Computed values

1. Sm3Co2Ge3 (space group Cmcm), (010) surface: r2SCAN work function φ 2.66 eV
2. BaAg2In2 (space group Pnma), (012) surface: r2SCAN work function φ 3.11 eV
3. Mg6GaSn2 (space group P-62m), (10-10) surface: r2SCAN work function φ 3.86 eV
4. Zr2BeAs (space group P2_1/m), (111) surface: r2SCAN work function φ 3.92 eV